Computed values

At the GGA-PBE level, As<sub>6</sub>Ge<sub>5</sub>Mn<sub>3</sub> (No. 82) shows an a of 10.54 Å and a c-axis lattice parameter of 10.39 Å. At the r2SCAN meta-GGA level, Cs3Ni2F9 (P63/mmc) shows a largest local magnetic moment (spin contribution) of 1.010 μ_B. According to r2SCAN meta-GGA, In6AlAs7 (Cm) (-1.6% uniaxial strain along [100]) has a total energy per atom referenced to zero strain of 1.264 meV atom⁻¹ and an axial stress under uniaxial loading (tensile positive) of -0.902 GPa. At the MACE-MPA-0 (machine-learned potential) level, Bi3Sb (Pm) shows an atomic volume of 36.0 Å3/atom.